Computed values

Crystal  Symmetry  System  Theory  Remark  Shortest Pt–As bond length, q = +4 [Å]  Shortest Pt–As bond length, q = +2 [Å]  Shortest Pt–As bond length, q = +1 [Å]  Shortest Pt–As bond length, q = 0 [Å]  Shortest Pt–As bond length, q = -2 [Å]
AsGeSe  Pnna, orthorhombic  platinum interstitial defect  DD-RSH-CAM  this charge state isn't settled  2.42  2.38  2.39  2.37  2.37